Simulation summary

Q: What does r2SCAN+D4 give for ZrCl$_4$ (zirconium tetrachloride) [Imma]?
A: The net magnetization is 0.00 Bohr magnetons per atom.